{"formula": "tetragonal BiAuOTe", "sg": "P4/nmm", "xc": "r2SCAN", "electron occupation of the 2p subshell per oxygen atom": 4.9, "normalized first moment of the occupied O 2p projected density of states about the VBM [eV]": -4.58, "electron occupation of the 5s subshell per tellurium atom": 1.9, "normalized first moment of the occupied Te 5s projected density of states about the VBM [eV]": -11.47, "electron occupation of the 5p subshell per tellurium atom": 4.5, "normalized first moment of the occupied Te 5p projected density of states about the VBM [eV]": -2.91}
{"formula": "monoclinic Y4PtTeS2", "sg": "P2/m", "xc": "r2SCAN", "PDOS(EF) of yttrium 4d orbitals per eV per atom of Y": 0.93, "PDOS(EF) of platinum 5d orbitals per eV per atom of Pt": 0.14, "PDOS(EF) of tellurium 5s orbitals per eV per atom of Te": 0.007, "PDOS(EF) of tellurium 5p orbitals per eV per atom of Te": 0.11, "PDOS(EF) of sulfur 3p orbitals per eV per atom of S": 0.084}
{"formula": "monoclinic Cs4CuAuP2", "sg": "C2/m", "xc": "r2SCAN+rVV10", "E_form [eV/atom]": -0.51}
{"formula": "tetragonal Hf4TaN4", "sg": "I4/m", "xc": "r2SCAN", "PDOS(EF) of hafnium 5d orbitals per eV per atom of Hf": 0.32, "PDOS(EF) of tantalum 5d orbitals per eV per atom of Ta": 0.68, "PDOS(EF) of nitrogen 2p orbitals per eV per atom of N": 0.088}
{"formula": "orthorhombic Sr3Al2O5Cl2", "sg": "P212121", "xc": "r2SCAN", "hole mass parallel to the c-axis [m_0]": 13, "hole effective mass along [010] [m_0]": 17, "hole mass along the a-axis [m_0]": 26}
{"formula": "orthorhombic Mn4RhPd3", "sg": "Pmmm", "xc": "r2SCAN", "elastic shear modulus [GPa]": 71.1, "elastic modulus (E) [GPa]": 184, "Poisson ratio": 0.29, "mass density [g cm⁻³]": 9.17, "K [GPa]": 145, "universal anisotropy index (5G_V/GR + KV/KR − 6)": 1.3}
{"formula": "trigonal BaInGe", "sg": "P3m1", "xc": "r2SCAN", "E_form [eV/atom]": -0.61}
{"formula": "rhombohedral ordered Rb0.625K0.375H", "sg": "R-3m", "xc": "r2SCAN", "r²SCAN energy gap without spin-orbit interaction [eV]": 3.38}